Calculated properties

When MgZn2In (Amm2) is calculated with DFT-r2SCAN, the bare Drude plasma energy is 8.15 eV, the minimum unscreened ħω_p over polarizations is 6.62 eV, the lowest plasmon energy is 11.59 eV, the localised surface plasmon Q factor (−ε1/ε2) for 633 nm light is 0.99, the solar absorptance αs (opaque) is 19 % and the light transmittance τv of a 10 nm layer is 11 %. When Sc4Pd2AuIn (R-3m) is calculated with DFT-r2SCAN, the bare Drude plasma energy is 4.43 eV, the minimum unscreened ħω_p over polarizations is 4.03 eV, the lowest plasmon energy is 12.07 eV, the localised surface plasmon Q factor (−ε1/ε2) for 633 nm light is 0.05, the solar absorptance αs (opaque) is 43 % and the light transmittance τv of a 10 nm layer is 46 %.